Computed values

We ran r²SCAN on a learned potential's paths on Cu_i diffusion in Cu3AsSe4 (I-42m) (path: the easiest that leads in all three directions) and found that its migration barrier E_m for 3D percolation is 0.21 eV.